Simulation summary

r2SCAN+rVV10//rev-vdW-DF2 predicts that the surface step MoOCl4* + H* → MoOCl3* + HCl* on the (110) face of molybdenum (remark: this method puts whole depositions too far uphill) has a reaction energy (each species adsorbed separately) of 1.57 eV.